DFT results

formula; space group; case; method; result
β-NiB4O7; -; -; r2SCAN+U; "average frequency weighted by the Ni partial VDOS 234 cm-1; average frequency weighted by the B partial VDOS 841 cm-1; average frequency weighted by the O partial VDOS 622 cm-1"
cubic IrSbTe; P213, no. 198; -; r2SCAN; "electronic contribution to the dielectric constant 17.8; ε_ionic 5.52; index of refraction 4.22; birefringence Δn 0.000; normal-incidence reflectance below the band gap 0.381; electronic part of the polarisability (α_el) 13.6 Å³ per formula unit"
monoclinic SrCaRu2Si4; Pm, no. 6; Ru 3d5/2 core level; HSE06; binding energy E_B (E_F = 0) 277.65 eV
cubic AgCr2Te4; Fd-3m, no. 227; -; PBEsol; electrical resistivity at 300 K 61.0 μΩ·cm
tetragonal YNi2Ge2; I4/mmm, no. 139; -; r2SCAN; "rate of change of the top mode's frequency with pressure 3.5 cm-1/GPa; mode Grüneisen parameter γ of the highest optical phonon 1.71; lowest Grüneisen parameter among modes from 50 cm-1 upward 1.58; bulk modulus 129 GPa"
rhombohedral NaCd4P3; R-3m, no. 166; -; r2SCAN; formation energy per atom -0.27 eV per atom
monoclinic Ba2ZnSbP; P21/m, no. 11; -; HSE06+SOC; "Seebeck coefficient at zero doping and 600 K with 1/τ(E) ∝ DOS(E) 728 μV K⁻¹; Seebeck coefficient at zero doping and 900 K with 1/τ(E) ∝ DOS(E) 488 μV K⁻¹"
orthorhombic MgZn2O3; Imm2, no. 44; -; r2SCAN; "refractive index for light polarized along the a axis 1.935; refractive index for light polarized along the b axis 1.919; n_c 1.914"